Computed values

| Crystal | Symmetry | Method | Remark | Result |
|---|---|---|---|---|
| Pd2Sn2SeS5 | Cm | r²SCAN+rVV10 | - | calculated energy band gap 1.1 eV |
| ZrSn2S3Se3 | P3m1 | r²SCAN | doubtful: it includes the strain energy of another functional's geometry | E_f -0.8 eV/atom |